{"formula": "BaIn2ZrSe6", "sg": "Pnma, #62", "xc": "r²SCAN", "calculated VBM–CBM gap [eV]": 1.18}
{"formula": "YBiO4", "sg": "P2/c, #13", "xc": "r²SCAN", "calculated VBM–CBM gap [eV]": 1.15}
{"formula": "In2SiTe5", "sg": "P2_1/c, #14", "xc": "r²SCAN+rVV10", "calculated VBM–CBM gap [eV]": 1.11}
{"formula": "BaPrInTiO6", "sg": "Pc, #7", "xc": "HSE06", "remark": "4f levels left out", "calculated VBM–CBM gap [eV]": 4.79}
{"formula": "Nb4V2Si5", "sg": "Ibam, #72", "xc": "r²SCAN", "calculated VBM–CBM gap [eV]": 0.00}
{"formula": "Ti2AsF", "sg": "P4mm, #99", "xc": "r²SCAN+rVV10", "calculated VBM–CBM gap [eV]": 0.00}
{"formula": "HgTeO2F2", "sg": "Cmcm, #63", "xc": "HSE06", "calculated VBM–CBM gap [eV]": 4.72}
{"formula": "LiHfPtAl", "sg": "F-43m, #216", "xc": "HSEsol", "calculated VBM–CBM gap [eV]": 1.88}
{"formula": "Si3B10C", "sg": "Cm", "xc": "HSE06", "calculated VBM–CBM gap [eV]": 2.35}
{"formula": "Fe3GaIr2O9", "sg": "P63/mcm", "xc": "HSE06", "calculated VBM–CBM gap [eV]": 1.14}
{"formula": "GeTaN3", "sg": "C2/m, #12", "xc": "r²SCAN", "calculated VBM–CBM gap [eV]": 1.54}
{"formula": "Zn3Fe2Al4Te12", "sg": "I-42m, #121", "xc": "HSE06", "calculated VBM–CBM gap [eV]": 1.22}
{"formula": "CaAl2HfO6", "sg": "P4/mmm, #123", "xc": "r²SCAN", "calculated VBM–CBM gap [eV]": 2.84}
{"formula": "Se2Br", "sg": "Pnma", "xc": "HSE06", "calculated VBM–CBM gap [eV]": 1.31}
{"formula": "Li3O", "sg": "P2_1/m, #11", "xc": "r²SCAN", "calculated VBM–CBM gap [eV]": 0.00}
{"formula": "Cu8In6RhSnO16", "sg": "R-3m, #166", "xc": "r²SCAN", "calculated VBM–CBM gap [eV]": 0.00}
{"formula": "Zr3RuB4", "sg": "Pmmm", "xc": "r²SCAN", "calculated VBM–CBM gap [eV]": 0.00}
{"formula": "Mo2S3", "sg": "Fmm2, #42", "xc": "rev-vdW-DF2", "calculated VBM–CBM gap [eV]": 0.00}
{"formula": "CoZrRuO6", "sg": "P-31c, #163", "xc": "r²SCAN+U", "calculated VBM–CBM gap [eV]": 1.16}
{"formula": "PdGaF7", "sg": "C2", "xc": "r²SCAN+rVV10", "calculated VBM–CBM gap [eV]": 1.19}
{"formula": "Tl2MnF6", "sg": "F-43m", "xc": "HSE06", "calculated VBM–CBM gap [eV]": 2.63}
{"formula": "SrLa2CuO5", "sg": "C2/m", "xc": "r²SCAN", "calculated VBM–CBM gap [eV]": 1.39}
{"formula": "AgBi3", "sg": "Im-3m, #229", "xc": "r²SCAN+rVV10", "calculated VBM–CBM gap [eV]": 0.00}
{"formula": "Rb2TlGaO4", "sg": "I-4, #82", "xc": "HSE06", "calculated VBM–CBM gap [eV]": 2.79}